Calculations on the first intermediate in the aqueous cleavage of the Si-O bond of Si(OH)2F-OH by water (3 further explicit waters, in pure water, associative path; at this point: adduct) with ωB97M-V/SMD//B3LYP-D4 yield a Si-O WBO (bond to leaving group) of 0.68, a q_IAO(central Si) of 1.93 e and an IAO charge q(O) of the leaving atom of -0.89 e. With ωB97M-V/SMD//B3LYP-D4, we obtain for the third intermediate in the aqueous cleavage of the Si-O bond of Si(OSiH3)F2-OSiH3 (a cluster model of SiO2) by HF2⁻ (no further explicit waters, etchant at 1 mol/L, associative path; at this point: adduct) a Si-O WBO (bond to leaving group) of 0.29, a q_IAO(central Si) of 1.98 e and an IAO charge q(O) of the leaving atom of -0.81 e. With ωB97M-V/SMD//B3LYP-D4, we obtain for the first intermediate in the aqueous cleavage of the Si-O bond of Si(OH)F2-OSiH3 (a cluster model of SiO2) by water (1 further explicit water, in pure water, associative path; at this point: adduct) a Si-O WBO (bond to leaving group) of 0.70, a q_IAO(central Si) of 1.98 e and an IAO charge q(O) of the leaving atom of -1.03 e. Calculations on the first transition state in the aqueous cleavage of the Si-O bond of SiF3-OZr(OH)3 (a cluster model of a silicate of Zr) by water (3 further explicit waters, in pure water, associative path; at this point: Si-O forms and H transfer) with ωB97M-V/SMD//B3LYP-D4 yield a Si-O WBO (bond to leaving group) of 0.81, a q_IAO(central Si) of 2.00 e, an IAO charge q(O) of the leaving atom of -0.99 e and a Si-O Wiberg bond order (forming bond) of 0.41. With ωB97M-V/SMD//B3LYP-D4, we obtain for the first intermediate in the aqueous cleavage of the Si-O bond of Si(OH)3-OB(OH)3⁻ (a cluster model of borosilicate glass) by HF with HCl (3 further explicit waters, etchant at 1 mol/L, its parts already together, associative path; at this point: adduct) a Si-O WBO (bond to leaving group) of 0.69, a q_IAO(central Si) of 1.91 e, an IAO charge q(O) of the leaving atom of -0.90 e and a Wiberg index of the Si–F bond just formed of 0.48. With ωB97M-V/SMD//B3LYP-D4, we obtain for the first transition state in the aqueous cleavage of the Si-O bond of Si(OH)3-OSi(NH2)3 (a cluster model of silicon oxynitride) by acid hydrolysis with H3O⁺ (3 further explicit waters, etchant at 1 mol/L, associative path; at this point: Si-O forms and 2 H transfers) a Si-O WBO (bond to leaving group) of 0.61, a q_IAO(central Si) of 1.87 e, an IAO charge q(O) of the leaving atom of -1.01 e and a Si-O Wiberg bond order (forming bond) of 0.51. Calculations on the fourth transition state in the aqueous cleavage of the Si-O bond of SiF3-OTi(OH)3 (a cluster model of a silicate of Ti) by HF2⁻ (3 further explicit waters, etchant at 1 mol/L, associative path; at this point: Si-O breaks) with ωB97M-V/SMD//B3LYP-D4 yield a Si-O WBO (bond to leaving group) of 0.04, a q_IAO(central Si) of 2.09 e and an IAO charge q(O) of the leaving atom of -0.79 e. With ωB97M-V/SMD//B3LYP-D4, we obtain for the second transition state in the aqueous cleavage of the Si-O bond of Si(CH=CH2)(CH3)2-OSiH3 (a cluster model of a silylated oxide or low-k film) by F⁻ (3 further explicit waters, etchant at 1 mol/L, associative path; at this point: Si-O breaks) a Si-O WBO (bond to leaving group) of 0.20, a q_IAO(central Si) of 1.57 e and an IAO charge q(O) of the leaving atom of -1.02 e. Calculations on the fourth intermediate in the aqueous cleavage of the Si-O bond of SiF3-OSn(OH)3 (a cluster model of a silicate of Sn) by HF2⁻ (3 further explicit waters, etchant at 1 mol/L, associative path; at this point: adduct) with ωB97M-V/SMD//B3LYP-D4 yield a Si-O WBO (bond to leaving group) of 0.43, a q_IAO(central Si) of 1.97 e and an IAO charge q(O) of the leaving atom of -0.84 e. Calculations on the second intermediate in the aqueous cleavage of the Si-O bond of Si(C(CH3)3)(OH)2-OSiH3 (a cluster model of a low-k film or a silane's monolayer) by HF (3 further explicit waters, etchant at 1 mol/L, associative path; at this point: adduct) with ωB97M-V/SMD//B3LYP-D4 yield a Si-O WBO (bond to leaving group) of 0.33, a q_IAO(central Si) of 1.80 e, an IAO charge q(O) of the leaving atom of -0.84 e and a Wiberg index of the Si–F bond just formed of 0.51. With ωB97M-V/SMD//B3LYP-D4, we obtain for the second intermediate in the aqueous cleavage of the Si-O bond of Si-OH at a bridgehead of the cage Si(OSiH2O)3SiH (a cluster model of SiO2) by H3PO4 (3 further explicit waters, etchant at 1 mol/L, associative path; at this point: adduct) a Si-O WBO (bond to leaving group) of 0.36, a q_IAO(central Si) of 1.88 e and an IAO charge q(O) of the leaving atom of -0.69 e. Calculations on the first transition state in the aqueous cleavage of the Si-O bond of Si(OSiH3)2(O⁻)-OSiH3 (a cluster model of SiO2 in an alkali) by water (helped by H3PO4) (3 further explicit waters, etchant at 1 mol/L, associative path; at this point: Si-O forms) with ωB97M-V/SMD//B3LYP-D4 yield a Si-O WBO (bond to leaving group) of 0.62, a q_IAO(central Si) of 1.88 e, an IAO charge q(O) of the leaving atom of -1.02 e and a Si-O Wiberg bond order (forming bond) of 0.22. Calculations on the first transition state in the aqueous cleavage of the Si-O bond of Si(OH)3-OC(O)CH3 (a cluster model of deposited SiO2) by H3PO4 (3 further explicit waters, etchant at 1 mol/L, associative path; at this point: Si-O forms) with ωB97M-V/SMD//B3LYP-D4 yield a Si-O WBO (bond to leaving group) of 0.55, a q_IAO(central Si) of 1.90 e, an IAO charge q(O) of the leaving atom of -0.67 e and a Si-O Wiberg bond order (forming bond) of 0.24. With ωB97M-V/SMD//B3LYP-D4, we obtain for the first transition state in the aqueous cleavage of the Si-O bond of Si(NH2)(OH)2-OSiH3 (a cluster model of silicon oxynitride) by HF with HCl (3 further explicit waters, etchant at 1 mol/L, its parts already together, associative path; at this point: Si-F forms) a Si-O WBO (bond to leaving group) of 0.75, a q_IAO(central Si) of 1.92 e, an IAO charge q(O) of the leaving atom of -1.01 e and a Si-F Wiberg bond order (forming bond) of 0.14. Calculations on the second intermediate in the aqueous cleavage of the Si-O bond of Si(NH2)(OH)2-OSiH3 (a cluster model of silicon oxynitride) by two HF (3 further explicit waters, etchant at 1 mol/L, its parts already together, associative path; at this point: adduct) with ωB97M-V/SMD//B3LYP-D4 yield a Si-O WBO (bond to leaving group) of 0.56, a q_IAO(central Si) of 1.90 e and an IAO charge q(O) of the leaving atom of -1.02 e. With ωB97M-V/SMD//B3LYP-D4, we obtain for the intermediate in the aqueous cleavage of the Si-O bond of Si(OH)3-OH by OH⁻ (6 further explicit waters, etchant at 1 mol/L, associative path; at this point: adduct) a Si-O WBO (bond to leaving group) of 0.55, a q_IAO(central Si) of 1.86 e and an IAO charge q(O) of the leaving atom of -0.91 e.